Simulation summary

| compound | space group | case | theory | remark | result | measured |
|---|---|---|---|---|---|---|
| orthorhombic Zr$_4$CN$_3$ | Pmmm | - | r2SCAN | - | volume 12.3 Å³ per atom | - |
| Au2AgPd3In2 | C222 | - | optB88-vdW | doubtful: it includes the strain energy of another functional's geometry | energy of formation -0.27 eV per atom | - |
| tetragonal K$_2$CdTiO$_4$ | I$\bar{4}$ | - | MACE-MPA-0 (machine-learned potential) | doubtful: it relaxed to a cell whose proportions differ from the given one's by over 8% | elastic constant C44 24.16 GPa; Poisson's ratio (Hill average) 0.359; longitudinal speed of sound in a polycrystal 4.090 km/s; transverse speed of sound in a polycrystal 1.917 km/s; elastic Debye temperature 242.4 K | - |
| ScCu4In | F-43m | +0.8% uniaxial strain along [001] | HSE06 | - | density of states within about 0.2 eV of the Fermi level 0.071 states/eV per atom; energy relative to the unstrained cell 0.357 meV/atom; uniaxial stress, positive in tension 1.018 GPa | - |
| monoclinic TaNb$_2$N | C2/m | - | HSE06 | - | lowest optical phonon at the zone centre (negative if imaginary) 132.6 cm⁻¹ | - |
| BaPbBO3Br | P3 | - | HSE06 | doubtful: it includes the strain energy of another functional's geometry | energy of mixing from Pb2BO3Br and Ba2BO3Br in the P321 structure -45.47 meV/atom | - |
| hexagonal WTaTiC$_3$ | P$\bar{6}$ | - | BEEF-vdW | - | volume 11.0 Å³ per atom | - |
| tetragonal LuBiV$_2$O$_8$ | I$\bar{4}$ | - | r2SCAN | - | elastic constant C33 208.4 GPa; elastic constant C44 54.40 GPa; Poisson's ratio (Hill average) 0.328; longitudinal speed of sound in a polycrystal 5.716 km/s; transverse speed of sound in a polycrystal 2.892 km/s; elastic Debye temperature 421.6 K | - |
| orthorhombic Ag$_3$P | Pmmn | - | PBEsol | - | density of states within about 0.2 eV of the Fermi level 0.224 states/eV per atom; shear modulus (Hill average) 16.65 GPa; Young's modulus (Hill average) 47.64 GPa; Poisson's ratio (Hill average) 0.430; longitudinal speed of sound in a polycrystal 3.885 km/s; transverse speed of sound in a polycrystal 1.357 km/s | - |
| orthorhombic Ta$_2$WGe$_2$Si$_4$ | C222 | - | PBEsol | - | density of states within about 0.2 eV of the Fermi level 0.239 states/eV per atom | - |
| ZrS | P4/nmm | - | PBEsol | - | lattice constant a 3.575 Å; lattice constant c 5.417 Å; density 5.915 g/cm³; mean distance to the nearest neighbour 2.594 Å | a = 3.55, c = 6.31 Å (tetragonal) |
| AgAlSe2O8 | C2/m | - | BLYP | doubtful: it includes the strain energy of another functional's geometry | energy of formation -0.65 eV per atom | - |
| orthorhombic TaRh$_2$B$_4$ | Immm | - | LDA | - | volume 9.2 Å³ per atom | - |
| hexagonal RuB | P$\bar{6}$m2 | (11$\bar{2}$0) biaxial strain, ε = +3.6% | PBEsol | - | calculated band gap 0.00 eV | - |
| tetragonal Ti$_3$Rh$_2$Pd | P4/mmm | - | WC | - | density of states within about 0.2 eV of the Fermi level 1.310 states/eV per atom; largest spin moment on one atom 0.001 μB | - |
| tetragonal ordered Mg$_{0.5}$Zn$_{0.5}$Te | P$\bar{4}$m2 | (100) biaxial strain, ε = +1% | LDA | - | calculated smallest direct gap 1.458 eV | - |
| trigonal ordered Cd$_2$PbSe$_{2.5}$Te$_{0.5}$ | P3m1 | P = 0.5 GPa | PBEsol | - | volume 31.8 Å³ per atom | - |
| trigonal TiMo$_3$Si$_2$C$_6$ | P3m1 | -0.75% axial strain in the [0001] direction | HISS+SOC | - | volume 11.7 Å³ per atom | - |
| orthorhombic ordered RbLiZn$_{0.5}$Cd$_{0.5}$Se$_2$ | C222 | - | AM05 | - | hole mass (harmonic mean over directions) 0.676 m_e | - |
| orthorhombic ordered Ba$_{0.25}$Sr$_{0.25}$Ca$_{0.5}$O | Cmmm | - | HSE06 | - | volume 16.7 Å³ per atom | - |
| monoclinic Rb$_2$H$_2$SSe | Pm | - | PBEsol | - | mean electron mass 0.35 electron masses | - |
| monoclinic ordered Pt$_3$Si$_{0.5}$Ge$_{1.5}$ | C2/m | +0.8% axial strain in the [100] direction | PBEsol | - | density of states within about 0.2 eV of the Fermi level 0.375 states/eV per atom; energy relative to the unstrained cell 0.457 meV/atom; uniaxial stress, positive in tension 1.095 GPa | - |
| trigonal MgZn$_2$S$_3$ | P3m1 | (0001) biaxial strain, ε = +1% | optPBE-vdW | - | volume 21.6 Å³ per atom | - |
| triclinic ordered In$_2$STe$_{1.5}$Se$_{0.5}$ | P1 | +2% (010) biaxial strain, out-of-plane dimension fixed | PBEsol | - | energy relative to the unstrained cell 3.980 meV/atom; mean in-plane stress, positive in tension 0.956 GPa | - |